Calculated properties

ωB97M-V/C-PCM//B3LYP-D4 gives the aqueous cleavage of the Si-O bond of SiH-O at a corner of the cage Si4O6, whose other corners bear H (a cluster model of hydrogen silsesquioxane) by HF2⁻ (3 further explicit waters, etchant at 1 mol/L, associative path) (remark: this method missed its lab check; rough, as its top isn't a saddle) a largest free energy barrier at 25 °C measured from the reactants or any preceding minimum of 37.4 kJ/mol and a log₁₀(k_TST/s⁻¹) per bond (25 °C, [etchant] = 1 M) of 6.2.

ωB97M-V/SMD//B3LYP-D4 gives the aqueous cleavage of the Si-Si bond of SiH2(OH)-SiH2BH3⁻ (a cluster model of boron-doped silicon) by HF (3 further explicit waters, etchant at 1 mol/L, associative path) (remark: this method missed its lab check) a largest free energy barrier at 25 °C measured from the reactants or any preceding minimum of 136.8 kJ/mol, a log₁₀(k_TST/s⁻¹) per bond (25 °C, [etchant] = 1 M) of -11.2 and a log10 of the bimolecular Eyring rate constant per bond (L mol⁻¹ s⁻¹, 25 °C, dilute limit) of -11.2.

LC-ωPBE-D3(BJ)/SMD//B3LYP-D4 predicts that the aqueous cleavage of the Si-O bond of SiH-O at a corner of the cage Si4O6, whose other corners bear H (a cluster model of hydrogen silsesquioxane) by water (helped by H3PO4) (3 further explicit waters, etchant at 1 mol/L, an alternative to the lowest path found, associative path) (remark: this method missed its lab check) has a largest free energy barrier at 25 °C measured from the reactants or any preceding minimum of 48.0 kJ/mol.

ωB97M-V/SMD//B3LYP-D4 predicts that Ta-O bond breaking by F⁻(aq) in Ta2O5 modeled as a TaO(OH)2-OTaO(OH)2 cluster (3 further explicit waters, etchant at 1 mol/L, an alternative to the lowest path found, a path on which the metal first binds the new group) (remark: this method missed its lab check; the metal has fewer neighbors than in many solids, so may react far more easily than its film; the metal may hold too few waters; ωB97M-V's barriers on metals are below measured ones; forms with a further bridge, which can be much lower, were left out) has a largest free energy barrier at 25 °C measured from the reactants or any preceding minimum of 58.7 kJ/mol.